{"formula": "free-standing (001) slab of polar orthorhombic (Pca21) HfO2 with 4 cation layers", "case": "polar axis c, 1×2 cell, with 1 × (O²⁻ added on the positive face and O²⁻ taken off on the negative face) per 52 Å² cell", "xc": "LDA on r2SCAN+rVV10 geometries", "remark": "not checked against measurements; it may have no barrier to the lower form; only metastable", "surface energy σ (mean of both faces) [J m⁻²]": 2.19, "energy with respect to the bulk monoclinic (P21/c) phase [meV per cation]": 942.4, "vacuum level offset ΔE_vac (positive polar face minus negative polar face) [eV]": -0.83}
{"formula": "a free-standing (100) film of 12 cation layers cut from α-PbO2-type (Pbcn) GeO2", "case": "indexed on a 4.3 × 5.3 × 4.8 Å cell, bare", "xc": "LDA on r2SCAN+rVV10 geometries", "remark": "not checked against measurements", "surface energy σ (mean of both faces) [J m⁻²]": 1.92, "energy relative to bulk rutile (P42/mnm) [meV per cation]": 344.7, "relative energy of the corresponding bulk phase (bulk rutile, P42/mnm, taken as zero) [meV per cation]": 91.3, "abs(E_vac(top face) − E_vac(bottom face)) [eV]": 0.00}